Simulation summary

## K2Ca2BiAs (P4mm, no. 99)
LDA results
elastic constant C33: 37.46 GPa
elastic constant C44: 6.41 GPa
Poisson's ratio (Hill average): 0.291
longitudinal speed of sound in a polycrystal: 3.191 km/s
transverse speed of sound in a polycrystal: 1.731 km/s
elastic Debye temperature: 176.7 K

## Te2P2S (R-3m, no. 166)
PET-OMat-S+D3(BJ) (machine-learned potential) results
volume: 22.1 Å³ per atom